DFT results

Cs2CdSn [P42/m] was studied in hybrid DFT (HSE06), where its theoretical least direct gap equals 1.07 eV.